Compound	Symmetry	Case	Theory	Remark	Result	experimental value
NaO6RuSr3	R-3c, #167	Rh_Ru, 1 in 4	r²SCAN	not the ground state; doubtful	calculated largest gap near EF 0.782 eV; calculated HOMO-LUMO energy gap ΔEHL 0.203 eV	-
Cs2RbFeF6	Fm-3m	-	HISS	-	calculated largest gap near EF 6.445 eV; calculated HOMO-LUMO energy gap ΔEHL 6.445 eV; largest atomic spin magnetic moment 4.321 μ_B	-
Cs2HgSnTe4	I-42m, #121	In_Hg, 1 in 4	GGA-PBEsol	-	calculated largest gap near EF 0.452 eV; calculated HOMO-LUMO energy gap ΔEHL 0.000 eV	-
Ga5AlN6	Pm	-	GGA-PBEsol	-	calculated largest gap near EF 2.012 eV; calculated HOMO-LUMO energy gap ΔEHL 2.012 eV	-
O9Pb3TiZr2	P3m1, #156	-	GGA-PBEsol	-	calculated largest gap near EF 2.805 eV; calculated HOMO-LUMO energy gap ΔEHL 2.805 eV	-
Mo2ReTe8V	Imm2, #44	v_Te (q = 0) (site 3 of 4), 24-atom cell	HSE	-	calculated largest gap near EF 0.505 eV; calculated HOMO-LUMO energy gap ΔEHL 0.505 eV	-
Mg2Zn3S2Te3	Cm	neutral Zn vacancy (site 2 of 3), 30-atom cell	HSE	-	calculated largest gap near EF 2.279 eV; calculated HOMO-LUMO energy gap ΔEHL 0.000 eV; total spin moment ms of the cell 0.000 μ_B; largest atomic spin magnetic moment 0.000 μ_B	-
Hg3Zn5Te8	Cm	neutral Zn vacancy (site 1 of 4), 32-atom cell	HSE	-	calculated largest gap near EF 1.117 eV; calculated HOMO-LUMO energy gap ΔEHL 0.000 eV	-
SrCaPI	R3m	Cd substituting for Ca, 1 in 7	HSE	-	calculated largest gap near EF 2.365 eV; calculated HOMO-LUMO energy gap ΔEHL 2.365 eV	-
C5Si4Ti	I-4, #82	Si_C (q = 0) (next to 3 Si and 1 Ti), 40-atom cell	r²SCAN	-	calculated largest gap near EF 1.350 eV; calculated HOMO-LUMO energy gap ΔEHL 1.350 eV	-
O5Ta2	Cmmm, #65	-	CAM-B3LYP	-	calculated largest gap near EF 6.779 eV; calculated HOMO-LUMO energy gap ΔEHL 6.779 eV	O5Ta2 (phase not stated): band gap = 4.2 eV (300 K)
ZrSnS3Se	Imm2	neutral S-on-Se antisite, 24-atom cell	r2SCAN0	-	calculated largest gap near EF 1.642 eV; calculated HOMO-LUMO energy gap ΔEHL 1.642 eV	-
CN	Pnnm, #58	As_C, 1 in 16	HISS	doubtful	calculated largest gap near EF 2.306 eV	-
MoS3SeW	P-1, #2	Ta_Mo, 1 in 4	HSE06+D3(BJ)	-	calculated largest gap near EF 0.748 eV; calculated HOMO-LUMO energy gap ΔEHL 0.000 eV	-
Br2CoO3Sb2	-	S_O (site 2 of 2) in a sheet, 1 in 12	GGA-PBEsol	not the ground state	calculated largest gap near EF 0.508 eV; calculated HOMO-LUMO energy gap ΔEHL 0.508 eV	-
CdHg2S2Se	C2, #5	-	PBEsol0	-	calculated largest gap near EF 2.286 eV; calculated HOMO-LUMO energy gap ΔEHL 2.286 eV	-
Sb2Se3	P21/m, #11	Br_Se (site 3 of 3), 1 in 24	WC	doubtful: the cells may differ in a second way, such as a distortion that only some of them made, so their differences needn't come from the stated change	calculated largest gap near EF 0.488 eV	undoped Sb2Se3 (orthorhombic, Pnma): band gap = 1.2 eV (0 K, approximate)
NaAlSe2	I-42d	-	r²SCAN	-	calculated largest gap near EF 3.356 eV; calculated HOMO-LUMO energy gap ΔEHL 3.356 eV	-
F7Fe4O	Imm2, #44	-	r2SCANh	-	calculated largest gap near EF 0.285 eV; calculated HOMO-LUMO energy gap ΔEHL 0.285 eV; largest atomic spin magnetic moment 3.944 μ_B	-
CdS2Te2Zn3	P3m1, #156	V_S (q = 0) (next to 3 Cd and 1 Zn), 32-atom cell	GGA-PBEsol	-	calculated largest gap near EF 0.319 eV; calculated HOMO-LUMO energy gap ΔEHL 0.319 eV	-
CuF6Pb	P-1, #2	Pb_Cu (q = 0), 32-atom cell	r2SCAN0	doubtful	calculated largest gap near EF 3.323 eV	-
O8W2Zr	Pmn21, #31	Hf_Zr, 1 in 4	HSE	-	calculated largest gap near EF 5.044 eV; calculated HOMO-LUMO energy gap ΔEHL 5.044 eV	undoped O8W2Zr (P213): band gap = 4.0 eV (powder)
Ge4SSe3	-	2D form	HSE	-	calculated largest gap near EF 1.389 eV; calculated HOMO-LUMO energy gap ΔEHL 1.389 eV	-
CsGdS2	R-3m	Rb substituting for Cs, 1 in 7	LC-ωPBE	-	calculated largest gap near EF 7.532 eV; calculated HOMO-LUMO energy gap ΔEHL 7.532 eV; total spin moment ms of the cell 49 μ_B; largest atomic spin magnetic moment 6.987 μ_B	-
Chevrel-phase Mo3Te4	-	N_Te (3-fold site), 1 in 16	TM	-	calculated largest gap near EF 0.443 eV; calculated HOMO-LUMO energy gap ΔEHL 0.000 eV	undoped Mo3Te4 (hR15, R-3): band gap = 0 eV (a metal, no gap)
GeO8Sn6	P63mc, #186	Ge_i (q = 0), 30-atom cell	r2SCANh	-	calculated largest gap near EF 1.542 eV	-
AlB3P4	R3m, #160	V_B (q = 0) (site 1 of 3), 32-atom cell	TASK	-	calculated largest gap near EF 0.519 eV; calculated HOMO-LUMO energy gap ΔEHL 0.000 eV	-
Hf4SSe9Zr	P3m1, #156	Zr_Hf (q = 0) (site 4 of 4), 45-atom cell	DD-RSH-CAM	-	calculated largest gap near EF 1.108 eV; calculated HOMO-LUMO energy gap ΔEHL 1.108 eV	-
Ba3F3N	P21/m, #11	P_N, 1 in 4	DD-r2SCANH	-	calculated largest gap near EF 3.227 eV; calculated HOMO-LUMO energy gap ΔEHL 3.227 eV	-
CaF6LaNa	P3, #143	V_F (q = 0) (next to 1 Ca, 8 F, 2 La and 1 Na), 27-atom cell	HISS	-	calculated largest gap near EF 7.247 eV; calculated HOMO-LUMO energy gap ΔEHL 1.950 eV; total spin moment ms of the cell 1 μ_B; largest atomic spin magnetic moment 0.064 μ_B	-
BrCl2OTa	C2/m, #12	V_Br (q = 0), 30-atom cell	DD-r2SCANH	doubtful	calculated largest gap near EF 2.433 eV	-
InP	-	B_In, 1 in 16	TM	-	calculated largest gap near EF 0.820 eV; calculated HOMO-LUMO energy gap ΔEHL 0.820 eV	undoped InP (zincblende, F-43m): band gap = 1.34 eV (300 K)